Simulation summary

When La2PdCuGe2 (P-6m2) (6 GPa) is calculated with r²SCAN, the relative volume variation is -6.093 %. When NaSnGaF6 (P3) is calculated with HSE06, the calculated energy gap is 5.50 eV. We ran PET-MAD-S 1.6+D3(BJ) (machine-learned potential) on KRhO2 (R-3m) and found that its average lattice thermal conductivity at 300 K is 39.11 W m⁻¹ K⁻¹, its phonon thermal conductivity κph in the plane normal to c at 300 K is 50.96 W m⁻¹ K⁻¹, its c-axis phonon thermal conductivity κph at T = 300 K is 15.40 W m⁻¹ K⁻¹ and its isotopically pure lattice thermal conductivity κ_pure at 300 K, averaged over x, y and z is 40.59 W m⁻¹ K⁻¹. We ran OFR2 on CuGaSiSe4 (I-4) and found that its volume per atom is 22.6 Å3/atom.